DFT (r2SCAN) gives C substituting for As (site 2 of 5) in In6PAs5 in P3m1 (1 in 20) a lattice parameter along the a axis of 4.261 Å, a unit cell dimension c of 20.89 Å, an avg. dopant–NN distance (4 neighbors) of 2.244 Å and a relative change in volume per atom of -2.262 %.
MACE-MPA-0 (machine-learned potential) predicts that MoWCr2Si8 in P-1 has a transverse sound velocity v_t of the polycrystalline aggregate of 5.016 km s⁻¹ and a Debye temperature derived from elastic moduli of 704.1 K.